Calculations on the point defect Sn_Mg in cubic ordered Mg0.125Zn0.875Se in F-43m, No. 216 (ordered phase of the alloy) with HSE06 yield a nearest-neighbour Sn–Se distance, charge state +2 of 2.54 Å, a tin displacement from the lattice site in the +2 charge state of 0.01 Å, a nearest-neighbour Sn–Se distance, charge state 0 of 2.76 Å and a tin displacement from the lattice site in the 0 charge state of 0.66 Å.
Calculations on the point defect Sn_Se in orthorhombic Sb2Se3 in Pnma, No. 62 (Wyckoff 4c, CN = 3 (Sb), d_avg = 2.87 Å) with DD-RSH-CAM yield a nearest-neighbour Sn–Se distance, charge state +4 of 2.68 Å, a tin displacement from the lattice site in the +4 charge state of 1.59 Å, a nearest-neighbour Sn–Se distance, charge state 0 of 2.81 Å, a tin displacement from the lattice site in the 0 charge state of 0.72 Å, a nearest-neighbour Sn–Sb distance, charge state -2 of 2.88 Å and a tin displacement from the lattice site in the -2 charge state of 0.27 Å.